Crystal; Symmetry; Case; Theory; Remark; Result
m-ZrO₂; -; Mg–Si complex (Mg_Zr–Si_Zr), charge -1, spin 1/2, about C1 symmetry, nucleus: O with 1 Si at 1.60 Å, 1 Zr at 2.10 Å and 1 Mg at 2.18 Å, 2.7 Å from the atom with the most spin; HSE06; this charge is never the stable one; "isotropic ¹⁷O hyperfine coupling a -5.55 MHz; axial ¹⁷O hyperfine coupling b (A∥ = a + 2b) -5.03 MHz; quadrupole coupling eQVzz/h of ¹⁷O -3.07 MHz; field-gradient asymmetry η 0.64; net spin on the atom (in its Voronoi cell) 0.026 electrons; net s spin on the atom (in its PAW sphere) 0.001 electrons"
GaAlSb₂; #115; Cu incorporated on the Ga sublattice (Cu_Ga), ordered alloy; r2SCAN+rVV10; this charge state isn't settled; Bader charge of the Cu atom (defect charge 0) 0.02 e
atomic O on the Si-terminated MnP-type RhSi(011) surface; -; axes b < a < c, the most weakly bound atom of an adsorbed layer of 10.1 O atoms/nm² (8 per cell), with the others left on the surface, most stable site; rev-vdW-DF2; "the layer reconstructs the surface, and other reconstructions may be lower; metastable, as a structure with a displaced host atom lies over 1 eV lower"; "height of O above the clean surface's top atoms 0.31 Å; distance from O to the nearest Si 1.64 Å; distance from O to the nearest Rh 2.06 Å; distance from O to the nearest other O of the layer 2.59 Å; Bader charge of O -1.25 e"
an N vacancy near the interface of Si3N4 on Si(111); -; 5.4 Å into the amorphous Si3N4 from interface 1, at a site bonded to 3 Si; HSE06; one site in one model; "net spin moment (charge state +1) 0.00 μB; shortest distance across the vacancy, Si-Si (charge state +1) 2.47 Å"